Computed values

compound	symmetry	method	result
orthorhombic SrMg5Cu2	No. 71	r²SCAN	EFG Vzz (Sr) 4.84 ×10²¹ V/m²; asymmetry parameter of the electric field gradient at Sr 0.10; Sr quadrupolar coupling magnitude 35.7 MHz; max. NQR freq. (Sr) 5.94 MHz; EFG Vzz (Cu) -0.75 ×10²¹ V/m²; asymmetry parameter of the electric field gradient at Cu 0.69
monoclinic CrSbI6	No. 5	r2SCAN+U+rVV10	EFG Vzz (Cr) -0.35 ×10²¹ V/m²; asymmetry parameter of the electric field gradient at Cr 0.16; Cr quadrupolar coupling magnitude 1.27 MHz; max. NQR freq. (Cr) 0.637 MHz; EFG Vzz (Sb) 0.54 ×10²¹ V/m²; asymmetry parameter of the electric field gradient at Sb 0.74
cubic BaNiAs	No. 198	r²SCAN	EFG Vzz (Ba) -5.41 ×10²¹ V/m²; asymmetry parameter of the electric field gradient at Ba 0.00; Ba quadrupolar coupling magnitude 30.9 MHz; max. NQR freq. (Ba) 15.4 MHz; EFG Vzz (Ni) 2.08 ×10²¹ V/m²; asymmetry parameter of the electric field gradient at Ni 0.00
ruarsite (RuAsS)	No. 14	r²SCAN	EFG Vzz (Ru) -8.61 ×10²¹ V/m²; asymmetry parameter of the electric field gradient at Ru 0.10; Ru quadrupolar coupling magnitude 95.8 MHz; max. NQR freq. (Ru) 28.7 MHz; EFG Vzz (As) 26.7 ×10²¹ V/m²; asymmetry parameter of the electric field gradient at As 0.13
tetragonal ZrVSn	No. 129	r²SCAN	EFG Vzz (Zr) -2.24 ×10²¹ V/m²; asymmetry parameter of the electric field gradient at Zr 0.00; Zr quadrupolar coupling magnitude 9.53 MHz; max. NQR freq. (Zr) 2.86 MHz; EFG Vzz (V) -0.95 ×10²¹ V/m²; asymmetry parameter of the electric field gradient at V 0.00
Ta4CoCu	P4/mcc	r²SCAN	EFG Vzz (Ta) 10.4 ×10²¹ V/m²; asymmetry parameter of the electric field gradient at Ta 0.53; Ta quadrupolar coupling magnitude 797 MHz; max. NQR freq. (Ta) 166 MHz; EFG Vzz (Co) 0.62 ×10²¹ V/m²; asymmetry parameter of the electric field gradient at Co 0.00
cubic MoGe	No. 198	r²SCAN	EFG Vzz (Mo) -2.09 ×10²¹ V/m²; asymmetry parameter of the electric field gradient at Mo 0.00; Mo quadrupolar coupling magnitude 1.11 MHz; max. NQR freq. (Mo) 0.334 MHz; EFG Vzz (Ge) -8.04 ×10²¹ V/m²; asymmetry parameter of the electric field gradient at Ge 0.00
orthorhombic Mn2Pd3In	No. 65	r²SCAN	EFG Vzz (Mn) -1.90 ×10²¹ V/m²; asymmetry parameter of the electric field gradient at Mn 0.57; Mn quadrupolar coupling magnitude 15.2 MHz; max. NQR freq. (Mn) 4.32 MHz; EFG Vzz (In) -0.93 ×10²¹ V/m²; asymmetry parameter of the electric field gradient at In 0.37
orthorhombic MgIn2	No. 63	r²SCAN	EFG Vzz (Mg) -0.55 ×10²¹ V/m²; asymmetry parameter of the electric field gradient at Mg 0.15; Mg quadrupolar coupling magnitude 2.64 MHz; max. NQR freq. (Mg) 0.789 MHz; EFG Vzz (In) -3.78 ×10²¹ V/m²; asymmetry parameter of the electric field gradient at In 0.25
cubic GaTa4Te4Se4	No. 216	r2SCAN+rVV10	EFG Vzz (Ga) 0.00 ×10²¹ V/m²; EFG Vzz (Ta) 0.77 ×10²¹ V/m²; asymmetry parameter of the electric field gradient at Ta 0.00; Ta quadrupolar coupling magnitude 59.2 MHz; max. NQR freq. (Ta) 12.7 MHz; EFG Vzz (Te) 22.5 ×10²¹ V/m²
rhombohedral RbPd2Te3	No. 166	r2SCAN+rVV10	EFG Vzz (Rb) -2.22 ×10²¹ V/m²; asymmetry parameter of the electric field gradient at Rb 0.00; Rb quadrupolar coupling magnitude 7.16 MHz; max. NQR freq. (Rb) 3.58 MHz; EFG Vzz (Te) -12.0 ×10²¹ V/m²; asymmetry parameter of the electric field gradient at Te 0.40
tetragonal Rh2In2Sn	No. 127	r²SCAN	EFG Vzz (Rh) 5.02 ×10²¹ V/m²; asymmetry parameter of the electric field gradient at Rh 0.59; EFG Vzz (In) 11.4 ×10²¹ V/m²; asymmetry parameter of the electric field gradient at In 0.16; In quadrupolar coupling magnitude 214 MHz; max. NQR freq. (In) 35.5 MHz
monoclinic SrCa3V4O12	No. 6	r2SCAN+U	EFG Vzz (Sr) -3.09 ×10²¹ V/m²; asymmetry parameter of the electric field gradient at Sr 0.59; Sr quadrupolar coupling magnitude 22.8 MHz; max. NQR freq. (Sr) 3.69 MHz
rhombohedral SrCd3Br8	No. 166	r2SCAN+rVV10	EFG Vzz (Sr) 1.92 ×10²¹ V/m²; asymmetry parameter of the electric field gradient at Sr 0.00; Sr quadrupolar coupling magnitude 14.2 MHz; max. NQR freq. (Sr) 2.36 MHz; EFG Vzz (Cd) 2.32 ×10²¹ V/m²; asymmetry parameter of the electric field gradient at Cd 0.82
MgTi4AlN2	P-6m2	r²SCAN	EFG Vzz (Mg) -1.83 ×10²¹ V/m²; asymmetry parameter of the electric field gradient at Mg 0.00; Mg quadrupolar coupling magnitude 8.83 MHz; max. NQR freq. (Mg) 2.65 MHz; EFG Vzz (Al) -4.25 ×10²¹ V/m²; asymmetry parameter of the electric field gradient at Al 0.00
tetragonal YMg2Pt2	No. 139	r²SCAN	EFG Vzz (Y) 6.85 ×10²¹ V/m²; asymmetry parameter of the electric field gradient at Y 0.00; EFG Vzz (Mg) -0.35 ×10²¹ V/m²; asymmetry parameter of the electric field gradient at Mg 0.00; Mg quadrupolar coupling magnitude 1.70 MHz; max. NQR freq. (Mg) 0.509 MHz